Computed values

DFT-HSE06 predicts that rhombohedral LiCu₃ (space group R3̄m) has a theoretical VBM–CBM gap of 0.0 eV.
DFT-HSE06 gives the (010) face of monoclinic TiVO₄ (space group P2₁/m) (film thickness 11.0 Å) a theoretical VBM–CBM gap of 2.0 eV.